We ran r2SCAN+rVV10 on P-3m1 Pr2O2Se(0001) on Cmcm Ta3N5(001) and found that its work of separation is 1.66 J m-2, its minimum interfacial distance is 2.03 angstrom and its interfacial dipole shift is -0.202 eV.
When TiO2(112) (I41/amd)/ZnSe(110) (F-43m) is calculated with r2SCAN+rVV10, the work of separation is 0.274 J m-2, the minimum interfacial distance is 1.90 angstrom and the interfacial dipole shift is -0.172 eV.
We ran r2SCAN+rVV10 on In(101) (I4/mmm)/ErAs(100) (Fm-3m) and found that its work of separation is 0.889 J m-2, its minimum interfacial distance is 2.83 angstrom and its V_CPD is -0.120 eV.
We ran r2SCAN+rVV10 on SrMnO3(100) (Pm-3m)/Cu2ZnSnS4(100) (I-4) and found that its work of separation is 0.955 J m-2, its minimum interfacial distance is 1.89 angstrom and its interfacial dipole shift is 1.57 eV.
When BP(110) (F-43m)/RbIO3(11-20) (R3m) is calculated with r2SCAN+rVV10, the work of separation is 0.864 J m-2, the minimum interfacial distance is 1.52 angstrom and the interfacial dipole shift is -0.603 eV.
We ran r2SCAN+rVV10 on Al(100) (Fm-3m)/Bi2GeO5(110) (Cmc21) (remark: this method failed a lab check: work of separation) and found that its work of separation is 2.28 J m-2.
When KH(100) (Fm-3m)/BaTiO3(100) (P4mm) is calculated with r2SCAN+rVV10, the work of separation is 1.83 J m-2, the minimum interfacial distance is 1.95 angstrom and the interfacial dipole shift is -2.50 eV.
We ran r2SCAN+rVV10 on C2/m NbAs2(20-1) on C2/m TaAs2(20-1), fit 3 and found that its work of separation is 2.23 J m-2, its minimum interfacial distance is 2.49 angstrom and its V_CPD is 0.0286 eV.
When Au(111) (Fm-3m)/Ba5Ta4O15(0001) (P-3m1) is calculated with r2SCAN+rVV10 (remark: this method failed a lab check: work of separation), the work of separation is 0.549 J m-2.
We ran r2SCAN+rVV10 on PtCoO2(0001) (R-3m)/RbLaS2(0001) (R-3m) (remark: this method failed a lab check: work of separation) and found that its work of separation is 0.843 J m-2.
When Pm-3m CoAl(110) on Pmc21 AlGaN2(100) [wurtzite (11-20)] is calculated with r2SCAN+rVV10 (remark: this method failed a lab check: work of separation), the work of separation is 2.00 J m-2.
When P4/nmm CaHBr(001) on C2/m Ga2O3(100) is calculated with r2SCAN+rVV10, the work of separation is 0.260 J m-2, the minimum interfacial distance is 3.19 angstrom and the interfacial dipole shift is -0.0349 eV.